Crystal; Symmetry; Method; Remark; Alloy formation enthalpy from the R3 parent compounds In6NP4As and Ga6NP4As [meV/atom]
In5GaNP4As; R3; WC; doubtful: it includes the strain energy of another functional's geometry; -13.11